Computed values

With PBE, we obtain for the Ti_Ga defect in Cu2ScGaO4 (P-3m1) (site fraction 1/4) (remark: doubtful: the moment doesn't fit the electron count, so bands are partly filled on this k-mesh) a total magnetic moment per cell of 0.873 μB and a largest single-site spin moment (m_max) of 0.702 μB.